Simulation summary

optB88-vdW gives Zn2Al (space group Fm-3m) a computed energy band gap of 0.00 eV.

GGA-PBEsol gives PbZn3SeTe3 (space group Pmm2) a minimum optical phonon frequency ω_min at the Γ point (imaginary modes negative) of 19.92 cm-1, a direction-averaged optical dielectric constant of 9.422 and an isotropically averaged refractive index n(λ → ∞) of 3.070.